Computed values

With ωB97M-V//r²SCAN+rVV10, we obtain for the reaction O-H* + HfCp(NMe2)3 → O-Hf(C5H5)(NMe2)2* + HNMe2 (HfCp(NMe2)3 = (cyclopentadienyl)tris(dimethylamido)hafnium) at a full inhibitor layer of butanoic acid (bound by nPrCOOH + OH* → C4H7O2* + H2O; 3.4 per nm²) on amorphous SiO2 with 4.1 OH per nm² (1.45 nm² cell) (remark: not checked against measurements; one patch of a glass that a learned potential made; the separated products may be too high; the slab has a lower form) a reaction energy from the separated reactants to the separated products of -0.28 eV.
Calculations on single Y atom on freestanding monolayer 1H-MoS2 with one Mo and its six coordinating S atoms removed with HSE06+rVV10 on r²SCAN+rVV10 geometries (remark: not checked against measurements; the empty opening is metastable; leaving the opening costs more) yield an energy barrier for passing through the monolayer from the landing site of 0.90 eV.